Simulation summary

Q: What does RPA@r2SCAN give for RbKO (space group F-43m)?
A: The enthalpy of formation is -1.2 eV/atom.

Q: What does r2SCAN+D3(BJ) give for Fr$_2$Ga$_2$P$_2$O (space group C2/m, #12)?
A: The enthalpy of formation is -0.9 eV/atom.

Task: estimate the MACE-MPA-0 (machine-learned potential) result for BaZn (space group P4/mmm, #123).
Answer: enthalpy of formation -0.2 eV/atom

Q: What does RPA@r2SCAN give for RbInS$_2$ (space group R$\bar{3}$m, #166)?
A: The enthalpy of formation is -1.2 eV/atom.

Task: estimate the SOGGA11 result for In2AlGa3Sb6 (space group P1).
Answer: enthalpy of formation 0.0 eV/atom

Task: estimate the SevenNet-l3i5+D3(BJ) (machine-learned potential) result for BiGaSb$_2$S$_6$ (space group R3m, #160).
Answer: enthalpy of formation -0.4 eV/atom

Task: estimate the DFT-r2SCAN result for RuNiCuAl$_3$ (space group P4mm, #99).
Answer: enthalpy of formation -0.6 eV/atom

Q: What does DFT-HSE06 give for ordered Ba$_{0.5}$Ca$_{0.5}$CdAg (space group P$\bar{3}$m1, #164)?
A: The enthalpy of formation is -0.3 eV/atom.

Q: What does DFT-PBEsol give for HfNbN$_2$ (space group Pmm2, #25)?
A: The enthalpy of formation is -1.4 eV/atom.

Task: estimate the DFT (LDA) result for Rh$_3$Cu (space group P4/mmm, #123) (remark: doubtful: it includes the strain energy of another functional's geometry).
Answer: enthalpy of formation 0.1 eV/atom

Q: What does DFT-HSE06 give for PdCuAsO (space group P4/nmm)?
A: The enthalpy of formation is -0.2 eV/atom.

Q: What does PET-OMAD-S (machine-learned potential) give for CsGaH$_2$ (space group Cmcm, #63)?
A: The enthalpy of formation is -0.3 eV/atom.

Q: What does DFT (LDA) give for AgIn$_2$AlF$_6$ (space group Fm$\bar{3}$m, #225) (remark: doubtful: it includes the strain energy of another functional's geometry)?
A: The enthalpy of formation is -2.3 eV/atom.

Q: What does SOGGA give for LuSeF (space group Cmcm, #63) (remark: doubtful: it includes the strain energy of another functional's geometry)?
A: The enthalpy of formation is -2.7 eV/atom.

Q: What does r2SCAN+SOC give for ordered Hf$_{0.5}$Ti$_{1.5}$Zr$_2$N (space group Fmmm, #69)?
A: The enthalpy of formation is -0.8 eV/atom.

Task: estimate the AM05 result for NaGeH (space group P2$_1$/m, #11).
Answer: enthalpy of formation -0.1 eV/atom

Task: estimate the DFT-HSE06 result for Ru$_2$CuAl$_3$ (space group P3m1, #156).
Answer: enthalpy of formation -0.2 eV/atom

Task: estimate the DFT-PBEsol result for CrW$_3$Si$_8$ (space group C222, #21).
Answer: enthalpy of formation -0.3 eV/atom

Q: What does DFT (LDA) give for Pb$_2$Si$_3$C$_3$ (space group Pm, #6)?
A: The enthalpy of formation is 0.4 eV/atom.

Q: What does DFT-HSE06 give for NbTa2Ru3 (space group Cmmm)?
A: The enthalpy of formation is -0.4 eV/atom.

Task: estimate the DFT-PBEsol result for MgCd2Sc6Zn3 (space group Cmmm).
Answer: enthalpy of formation -0.3 eV/atom

Q: What does BEEF-vdW give for Rb$_2$MoI$_4$Br$_2$ (space group I4/mmm, #139)?
A: The enthalpy of formation is -1.1 eV/atom.

Q: What does MS-B86bl give for HfNb$_2$WN$_4$ (space group Pmm2, #25) (remark: doubtful: it includes the strain energy of another functional's geometry)?
A: The enthalpy of formation is -0.9 eV/atom.

Task: estimate the rVV10 result for LaInSe$_2$ (space group R3m, #160).
Answer: enthalpy of formation -1.3 eV/atom